DFT results

Task: estimate the r2SCAN+rVV10 result for an O atom (in C4H10AlO; bonded to C and Al) of reacted AlMe2(OiPr) (split into C4H10AlFO (with F from the slab, on F) and CH3 (on Si)) on β-Si3N4(0001) with 6.0 F and 6.0 NH per nm² (coverage 0.67 per nm²) (remark: other products may be lower).
Answer: bonded O–C distance 1.42 Å, bonded O–Al distance 1.72 Å and height above the topmost non-hydrogen atom of the adsorbate-free surface 1.8 Å

Q: What does r2SCAN+rVV10 give for an O atom (in C2H6O2Si; bonded to C and Si; accepting an H bond from O; one of 2 alike) of the adsorbed product of the step O-Si(nPr)(OMe)2* + H → O-Si(OMe)2* + C3H8 (earlier: Si(nPr)(OMe)3 binds at O-H and loses OMe as MeOH) on α-cristobalite SiO2(101) with 4.9 single silanols per nm² (coverage 0.61 per nm²) (remark: the product may have lower forms)?
A: The bonded O–C distance is 1.44 Å, the bonded O–Si distance is 1.64 Å, the H-to-acceptor distance in the hydrogen bond received from oxygen is 1.89 Å and the height above the topmost non-hydrogen atom of the adsorbate-free surface is 1.4 Å.

Q: What does r2SCAN+rVV10 give for an O atom (in C5H7O2; bonded to C, and to Hf of the surface; one of 2 alike) of reacted acetylacetone (enol) (split into C5H7O2 (on Hf) and H (on O)) on bare monoclinic-phase HfO$_2$ ($\bar{1}$11) substrate (coverage 0.76 per nm²) (remark: other products may be lower)?
A: The bonded O–C distance is 1.28 Å, the oxygen–hafnium bond distance to the surface is 2.12 Å and the height above the topmost non-hydrogen atom of the adsorbate-free surface is 1.0 Å.

Task: estimate the r2SCAN+rVV10 result for an O atom (bonded to C, and to Si of the surface) of intact adsorbed HCOOH on clean NiSi(010) (Pnma setting, b the shortest axis) (coverage 0.89 per nm²) (remark: the thin slab distorts; the surface is metastable, as it has a lower form).
Answer: bonded O–C distance 1.39 Å, oxygen–silicon bond distance to the surface 1.69 Å and height above the topmost non-hydrogen atom of the adsorbate-free surface 1.5 Å

Q: What does r2SCAN+rVV10 give for an O atom (bonded to C, and to Mo of the surface) of intact adsorbed CO2 on (110) surface of molybdenum with a 2×1 superstructure of oxygen in threefold hollows at half-monolayer coverage (coverage 0.89 per nm²)?
A: The bonded O–C distance is 1.26 Å, the oxygen–molybdenum bond distance to the surface is 2.27 Å and the height above the topmost non-hydrogen atom of the adsorbate-free surface is 1.1 Å.

Task: estimate the r2SCAN+rVV10 result for an O atom (bonded to C and Si, and to Al of the surface) of intact adsorbed Si(OEt)4 on clean α-Al$_2$O$_3$(0001) (coverage 0.73 per nm²).
Answer: bonded O–C distance 1.50 Å, bonded O–Si distance 1.68 Å, oxygen–aluminum bond distance to the surface 1.91 Å and height above the topmost non-hydrogen atom of the adsorbate-free surface 2.2 Å

Task: estimate the r2SCAN+rVV10 result for an O atom (in C5O5W; bonded to C, and to Si of the surface) of reacted W(CO)6 (split into C5O5W (on Si) and CO (on Si)) on bare Si(100), with buckled dimers (p(2×2)) (coverage 0.85 per nm²) (remark: other products may be lower).
Answer: bonded O–C distance 1.20 Å, oxygen–silicon bond distance to the surface 1.90 Å and height above the topmost non-hydrogen atom of the adsorbate-free surface 1.2 Å

Q: What does r2SCAN+rVV10 give for an O atom (in C6H18N3O3Zr; bonded to C and O) of the adsorbed product of the step O-Zr(NMe2)3* + O3 → O-Zr(NMe2)2(NMeCH2-OOOH)* (earlier: Zr(NMe2)4 binds at O-H and loses NMe2 as HNMe2) on hydroxyl-covered monoclinic ZrO$_2$($\bar{1}$11) with a bridging OH density of 4.5 × 10¹⁴ cm⁻² (coverage 0.75 per nm²) (remark: the product may have lower forms)?
A: The bonded O–C distance is 1.45 Å, the bonded O–O distance is 1.47 Å and the height above the topmost non-hydrogen atom of the adsorbate-free surface is 1.4 Å.

Q: What does r2SCAN+rVV10 give for an O atom (bonded to C, and to Ru of the surface; one of 2 alike) of intact adsorbed RuCpEt(CO)2 on clean Ru(0001) surface (coverage 0.99 per nm²) (remark: at best metastable, as a reacted form is lower)?
A: The bonded O–C distance is 1.25 Å, the oxygen–ruthenium bond distance to the surface is 2.13 Å and the height above the topmost non-hydrogen atom of the adsorbate-free surface is 2.1 Å.

Q: What does PBEsol at r2SCAN's lattice give for the (O$_\text{C}$ + O$_\text{i}$) complex in 4H-silicon carbide (4H polytype, charge +2, Cs symmetry)?
A: The O–C bond length at the defect is 1.446 Å and the ⟨d(O–Si)⟩ over 3 Si neighbours of the defect O closest to Si is 1.824 Å.

Task: estimate the r2SCAN+rVV10 result for an O atom (in CO; bonded to C) of reacted tricarbonyl(2,3-dimethylbutadiene)ruthenium (split into C8H10O2Ru (on Al and Ru) and CO (on Ru)) on pristine RuAl(110) (coverage 1.00 per nm²) (remark: other products may be lower).
Answer: bonded O–C distance 1.19 Å and height above the topmost non-hydrogen atom of the adsorbate-free surface 2.6 Å

Task: estimate the r2SCAN+rVV10 result for an O atom (bonded to C, and to Ir of the surface; accepting an H bond from O) of intact adsorbed hexafluoroacetylacetone (enol) on clean Ir(111) surface (coverage 0.98 per nm²).
Answer: bonded O–C distance 1.39 Å, oxygen–iridium bond distance to the surface 2.04 Å, H-to-acceptor distance in the hydrogen bond received from oxygen 1.66 Å and height above the topmost non-hydrogen atom of the adsorbate-free surface 2.0 Å

Task: estimate the r2SCAN+rVV10 result for an O atom (bonded to C, and to Rh of the surface; accepting an H bond from O) of intact adsorbed hexafluoroacetylacetone (enol) on clean Rh(111) surface (coverage 1.01 per nm²).
Answer: bonded O–C distance 1.37 Å, oxygen–rhodium bond distance to the surface 2.05 Å, H-to-acceptor distance in the hydrogen bond received from oxygen 1.65 Å and height above the topmost non-hydrogen atom of the adsorbate-free surface 2.0 Å

Q: What does r2SCAN+rVV10 give for an O atom (in CO; bonded to C, and to W of the surface) of reacted CO2 (split into CO (on W) and O (on W)) on clean W(110) surface (coverage 0.88 per nm²) (remark: other products may be lower)?
A: The bonded O–C distance is 1.26 Å, the oxygen–tungsten bond distance to the surface is 2.18 Å and the height above the topmost non-hydrogen atom of the adsorbate-free surface is 2.1 Å.

Q: What does r2SCAN+rVV10 give for an O atom (bonded to C, and to Zn of the surface) of intact adsorbed CO2 on clean amorphous InGaZnO$_4$ surface (coverage 0.86 per nm²) (remark: one small patch, and a learned potential made the glass; a bond of the surface opens)?
A: The bonded O–C distance is 1.26 Å, the oxygen–zinc bond distance to the surface is 2.00 Å and the height above the topmost non-hydrogen atom of the adsorbate-free surface is 0.0 Å.

Q: What does r2SCAN+rVV10 give for an O atom (bonded to C; one of 3 alike) of gaseous tricarbonyl(methylcyclopentadienyl)manganese (Mn(MeCp)(CO)3) (isolated molecule)?
A: The bonded O–C distance is 1.15 Å.

Task: estimate the r2SCAN+rVV10 result for an O atom (bonded to C, and to Si of the surface) of intact adsorbed hexafluoroacetylacetone (enol) on bare Si0.5Ge0.5(100), with buckled dimers (p(2×2)) (coverage 0.82 per nm²) (remark: one random arrangement of the alloy).
Answer: bonded O–C distance 1.35 Å, oxygen–silicon bond distance to the surface 1.70 Å and height above the topmost non-hydrogen atom of the adsorbate-free surface 1.1 Å